Simulation summary

We ran MACE-MPA-0 (machine-learned potential) on Sn incorporated on the Ge sublattice (Sn(Ge)) (next to 2 Co and 4 Fe) in monoclinic CoFe5Ge6 (P2/m, monoclinic) (1 of 12 replaced) and found that its substitution energy is 0.70 eV.
We ran DFT-PBEsol on Hg incorporated on the Al sublattice (Hg(Al)) (2-fold site) in tetragonal Al5Fe (I4/mcm, tetragonal) (1 of 40 replaced) and found that its substitution energy is 0.85 eV.
We ran SG4 on Cd incorporated on the Li sublattice (Cd(Li)) (13-fold site) in trigonal Li2Sb (P31c, trigonal) (1 of 36 replaced) and found that its substitution energy is 0.56 eV.
We ran PET-MAD-S 1.6 (machine-learned potential) on Ag incorporated on the Mg sublattice (Ag(Mg)) (site 2 of 3) in hexagonal Mg7Sb (P-6m2, hexagonal) (1 of 42 replaced) and found that its substitution energy is -0.14 eV.
We ran MACE-MPA-0 (machine-learned potential) on Ni incorporated on the Ga sublattice (Ni(Ga)) in 2H-gallium phosphide (1 of 18 replaced) and found that its substitution energy is 0.73 eV.
We ran SOGGA11 on Sb incorporated on the P sublattice (Sb(P)) in triclinic Sc6P2S3O (P-1, triclinic) (1 of 6 replaced) (remark: doubtful: it includes the strain energy of another functional's geometry) and found that its substitution energy is 2.52 eV.
We ran DFT-PBEsol on Fe substituting for Al (next to 9 Al and 3 Mo) in MoAl5 (C2/c) (1 in 30) and found that its substitution energy is 0.27 eV.
When In substituting for Zn in ZnAl3 (C2/m) (1 in 9) is calculated with DFT-PBEsol, the substitution energy is 0.45 eV.
We ran DFT-r2SCAN on Hf incorporated on the Zn sublattice (Hf(Zn)) in stannite ZnCu2GeTe4 (1 of 4 replaced) and found that its substitution energy is 0.38 eV.
We ran DFT-r2SCAN on S incorporated on the N sublattice (S(N)) in rhombohedral manganese carbodiimide (R-3m, rhombohedral) (1 of 16 replaced) and found that its substitution energy is 2.95 eV.
When As incorporated on the Ge sublattice (As(Ge)) (site 1 of 2) in tetragonal Ge3Si5 (I-42m, tetragonal) (1 of 24 replaced) is calculated with PET-MAD-S 1.6 (machine-learned potential), the substitution energy is 0.20 eV.
When Sn substituting for Ga (next to 8 Ga and 4 Mn) in Mn2Ga3 (P4/m) (1 in 18) is calculated with DFT-PBEsol, the substitution energy is 1.30 eV.